Cu2MoO4 [Fddd] was studied in r²SCAN, where its distance to the next valence band equals 0.00 eV.